DFT results

compound  system  functional  remark  result
borophosphosilicate glass with a 3:2:14 molar ratio of boron to phosphorus to silicon (model composition Si28B6P4O75)  reaction Si-O + HCl → Si-Cl + H-O of one molecule with one Si-O bond, lowest of all such bonds tested  r2SCAN on r2SCAN+rVV10 geometries  the same calculation in r2SCAN+rVV10 missed its lab check on reaction energies; the glass is a bond-switching model  ΔE_rxn (vs. free molecule + empty glass, negative = favourable) -0.01 eV
gas-phase formation of AlH2(CH3) and GeH3CH3 from AlH(CH3)2 and GeH4 via ligand exchange  -  transition-state theory with Eckart tunneling on r2SCAN-D4//ωB97X-D3(BJ)  not checked against measurements  base-10 logarithm of the limiting high-pressure rate constant k∞ in cm³ molecule⁻¹ s⁻¹ at 100 °C -28.4; base-10 logarithm of the limiting high-pressure rate constant k∞ in cm³ molecule⁻¹ s⁻¹ at 200 °C -25.2; base-10 logarithm of the limiting high-pressure rate constant k∞ in cm³ molecule⁻¹ s⁻¹ at 300 °C -23.2; base-10 logarithm of the limiting high-pressure rate constant k∞ in cm³ molecule⁻¹ s⁻¹ at 400 °C -21.7
amorphous In-Zn mixed oxide with a molar In-to-Zn ratio of 1:1  O atom (bonded to 1 In and 3 Zn at 1.99 to 2.10 Å), no defects, quench #7  LAK on r2SCAN geometries  such values missed their lab check; a learned potential made the glass; the sign means little, as η is near 1  C_Q(¹⁷O) -2.66 MHz
a single Ir adatom on Pt(100)  -  r2SCAN+rVV10  functionals disagree on its spin  nearest-neighbor Pt distance at the lowest-energy site 2.52 Å; height above the topmost atom of the clean surface at the most stable adsorption site 1.52 Å; QTAIM (Bader) charge at the minimum-energy site 0.14 e; unsigned Hirshfeld spin moment of the adatom in its ground-state adsorption site 1.50 μB